Calculated properties

Within DFT-HSE06, Cs<sub>3</sub>PdCl<sub>5</sub> (No. 127) is found to have a calculated least direct gap of 3.51 eV and a calculated band gap with spin-orbit coupling of 3.41 eV.

Within DFT-HSE06, GaSe<sub>2</sub> (No. 2) is found to have a calculated least direct gap of 1.57 eV and a calculated band gap with spin-orbit coupling of 1.51 eV.